| Formula | System | Theory | Remark | Result |
|---|---|---|---|---|
| H-terminated Si(111) with one H per top-layer Si atom | etch step (*Si)3SiH + HCl(g) → (*Si)2SiHCl + *SiH (HCl breaking the Si-Si back bond), cell area 1.15 nm² | RPBE//r2SCAN+rVV10 | r2SCAN+rVV10 missed its lab check on barriers | energy barrier from the adsorbed state 1.99 eV; relative energy of the transition state, with the separated reactants as zero 2.03 eV; reverse barrier 1.49 eV; max_(i<j) (E_j − E_i) along the reaction path 2.03 eV |
| a-SiO₂ in the dried state (surface concentration of free OH: 1.4/nm²) with Si sites that are strained and exposed | reaction HfCl4 → HfCl3* + Cl* (opening one of the surface's Si-O bonds), supercell area of 1.45 nm² | HSE06-D3(BJ)//r2SCAN+rVV10 | r2SCAN+rVV10 missed its lab check on barriers; a higher saddle may lie on the way; one patch of a glass that a learned potential made; the slab has a lower form | reaction barrier from the adsorbed state 0.26 eV; transition-state level, with the zero of energy at the separated reactants -1.09 eV |
| H-covered Si(001)-2×1, with one C atom just under the site | reaction SiCl2(g) + H* → SiHCl2* (insertion in a surface bond) at a surface Si atom, 2.36 nm² cell | rev-vdW-DF2//r2SCAN+rVV10 | not checked against measurements | energy barrier measured from the adsorbed state 0.50 eV; ΔE‡ measured from the infinitely separated reactants 0.02 eV; reverse barrier 1.66 eV; ΔE‡_overall, largest rise from any state to a subsequent one 0.50 eV |
| InP(001)-2×2:H | reaction Zn(C2H5)2(g) + H* → ZnC2H5* + C2H6(g) (exchange with a surface group; the molecule's C atom bonds to the surface group's H atom, and the rest of the molecule stays on the surface) at a surface P atom, 1.39 nm² periodic cell with one H atom on every dimer | ωB97M-V//r2SCAN+rVV10 | not checked against measurements | energy barrier measured from the adsorbed state 1.34 eV; ΔE‡ measured from the infinitely separated reactants 0.55 eV; E_b,rev referenced to the adsorbed products 2.17 eV; overall energy barrier including desorption (largest rise from any state to a later one) 1.34 eV |
| H-covered Si(110) surface, apart from the reacting sites | reaction Ge2H6(g) → GeH3* + GeH3* (dissociative adsorption; GeH3 goes to the Si atom and GeH3 to the Ge atom) at two bonded surface atoms (bare Si and bare Ge), surface supercell of 1.25 nm² | rev-vdW-DF2//r2SCAN+rVV10 | r2SCAN+rVV10 missed its lab check on barriers | energy barrier measured from the adsorbed state 0.51 eV; ΔE‡ measured from the infinitely separated reactants 0.04 eV; ΔE‡_overall, largest rise from any state to a subsequent one 0.51 eV |
| NH₂/NH-terminated β-Si₃N₄(0001) (6.0 NH₂/nm², 6.0 NH/nm²) | etch step (*N)2(*NH)SiH + HF(g) + H2O(g) → (*N)2SiHF···*NH2 + H2O(g) (HF adding across the Si-N back bond (to *NH), with H2O as the proton's relay), in-plane cell area of 1.50 nm² | HSE06-D3(BJ)//r2SCAN+rVV10 | r2SCAN+rVV10 missed its lab check on barriers | activation energy E_a with respect to the adsorbed reactant state 0.90 eV; transition-state energy minus the sum of the isolated reactant energies -0.18 eV; reverse activation barrier with respect to the adsorbed final state 0.40 eV; overall energy barrier (largest increase from any state to a subsequent one, including desorption) 1.11 eV |
| non-crystalline Si₂N₂O | reaction Si-O + NH3 → Si-NH2 + H-O of one molecule with one Si-O bond, at a typical Si–O–Si linkage of 114°, breaking bond 1.64 Å, target Si bonded to 1 O and 3 N, leaving O to 2 Si | r2SCAN+rVV10 | barely checked against measurements; a learned potential made the glass; other bonds change too; probably about 0.2 eV too low, to judge by coupled cluster on molecules; includes the molecule's move from another atom, where it may react more easily; the attacked bond doesn't fully break | activation energy E_a from the lowest-energy pre-reaction state at the bond 2.47 eV |